Simulation summary

Calculations on Cd2Hg2ZnTe5 (R3m) (+0.75% biaxial strain in the (0001) plane) with PBEsol yield an energy relative to the unstrained cell of 0.851 meV/atom and a mean in-plane stress, positive in tension of 0.547 GPa.
With r2SCAN, we obtain for a sheet of HfZrBi2Br2 (+1% biaxial strain in its plane) a density of states within about 0.2 eV of the Fermi level of 0.474 states/eV per atom.
Calculations on Ga2TeSe (R3m) with PBE+D3(BJ) yield a lowest optical phonon at the zone centre (negative if imaginary) of 49.54 cm⁻¹.
Calculations on HgAs2O6 (P-31m) with HSE06@PBE yield a calculated smallest direct gap of 3.265 eV.
With PET-OMat-S (machine-learned potential), we obtain for NaAg3Cl4 (P-43m) a bulk modulus of 26 GPa.
With vdW-DF-cx, we obtain for HfSnO4 (P21/m) (+0.5% biaxial strain in the (010) plane) a calculated smallest direct gap of 2.623 eV.
Calculations on ZrTi3O8 (P2/m) with PBE yield a volume of 11.3 Å³/atom.
With LAK, we obtain for TaVCrC (P-3m1) (at 12 GPa) a density of states within about 0.2 eV of the Fermi level of 0.508 states/eV per atom.
Calculations on tin monocarbide (R3m) with PET-OMat-S (machine-learned potential) yield an energy of formation of 0.76 eV/atom.
With PBEsol, we obtain for Ge3Si2C3 (P3m1) a lattice constant a of 3.376 Å, a lattice constant c of 11.63 Å, a density of 4.486 g/cm³ and a mean distance to the nearest neighbour of 1.993 Å.
With PBE, we obtain for La3TaO7 (Cmmm) (-0.5% biaxial strain in the (001) plane) an energy relative to the unstrained cell of 0.625 meV/atom and a mean in-plane stress, positive in tension of -1.062 GPa.
With vdW-DF-C09, we obtain for WMo3S8 (Pmm2) (at 1.5 GPa) a calculated band gap of 0.63 eV.
Calculations on yttrium orthoniobate (P21) with PBEsol yield a hole mass (harmonic mean over directions) of 1.753 m_e, a shear modulus (Hill average) of 78.93 GPa, a Young's modulus (Hill average) of 200.9 GPa, a Poisson's ratio (Hill average) of 0.273 and a longitudinal speed of sound in a polycrystal of 6.612 km/s.
With HSE06@PBE, we obtain for orthorhombic zinc silicon nitride (+1% biaxial strain in the (010) plane) a calculated smallest direct gap of 4.838 eV.
With rSCAN, we obtain for an ultrathin sheet of molybdenum(IV) sulfide (remark: doubtful: it includes the strain energy of another functional's geometry) an energy of formation of -0.82 eV/atom.
Calculations on BaCaHf2O6 (P4/mmm) with PBEsol yield a lowest optical phonon at the zone centre (negative if imaginary) of -131.3 cm⁻¹, a mean electronic relative permittivity of 4.609, a long-wavelength refractive index (mean over directions) of 2.147 and a birefringence (extraordinary less ordinary index) of 0.000.